Computed values

crystal, space group, case, theory, remark, result
Mn-for-Ru substitution at the CSL interface of RuAl(110) and 3C-SiC(111) (Si-terminated), -, "solute coverage 1 atom per 1.64 nm², 13:20 coincidence cell, 16.1° rotation, SiC strained 0.8% and -1.3%", DFT (r2SCAN), "not checked against measurements; an idealized interface, with no sites tried inside the SiC", free-surface segregation energy from a substitutional site in bulk RuAl (negative if bound) (solute on the RuAl fracture surface) -0.57 eV
NbAs, "I4₁md, #109", "free-standing (112) slab, 0.68 nm thick,, 6 atomic layers thick, different top and bottom surfaces, ordered adsorption of N (3.2 atoms/nm²) on the Nb-terminated top only, conduction along [11̄0] at 300 K", RPBE on rescaled r2SCAN geometries, not checked against measurements; functionals differ widely on its moments; for the clean film: very sensitive to the Fermi level, ratio to the clean film's ballistic conductance (along the same crystal direction) 2.01